DFT results

formula	symmetry	method	result
Lu3Ga2Al3O12	Ia-3d	r²SCANh	electronic permittivity 3.48; lowest optical vibration at Γ 84 cm⁻¹; highest vibration at Γ, with the longitudinal shift 868 cm⁻¹
KNaSi2	I41/acd	r2SCAN meta-GGA	density 1.83 g/cm³; energy above competing phases 40 meV/atom; cohesive energy 2.89 eV/atom